First-principles data

GW (G0W0@PBEsol) gives Ge2Ga2O5 (P-3m1, #164) a calculated minimum direct energy gap of 1.472 eV.
GGA-PBE gives luzonite-type In0.25Ga0.75As (remark: doubtful) a Vickers hardness predicted by an empirical model of 3.753 GPa, an isotropic aggregate V_P of 4.235 km/s, a v_t (polycrystal) of 2.205 km/s and a Debye temperature Θ_D from the average sound velocity of 250.2 K.
GGA-PBEsol gives Pb3SiO (Pm-3m) an E_f of -0.11 eV per atom.
LDA predicts that ordered MgS0.2Te0.8 (R3m, #160) has a ρ_calc of 3.653 g/cm^3, an average distance from each atom to its closest neighbor of 2.655 Å, an a of 4.394 Å, a unit-cell edge length c of 54.16 Å and a Mg-site bond length averaged over the 4 nearest neighbours of 2.701 Å.
PBE+U predicts that V3Pd2O9 (Cc, #9) has a magnetic moment per atom of 0.07 μ_B/atom.
GGA-PBE predicts that CrNiC2O6 (R-3) has a density of states within about 0.2 eV of the Fermi energy of 0.503 states/eV per atom, a spin polarization near the Fermi level of 100 % and a max. atomic spin moment m_s of 3.279 μB.
WC predicts that CaMgNH (I-4m2, #119) (constrained to the CaMgNF lattice) has a direction-averaged hole mass m_h (harmonic mean) of 1.043 m0.
PW91 predicts that ZrPtGe (F-43m, #216) has an ε(0) of 21.6.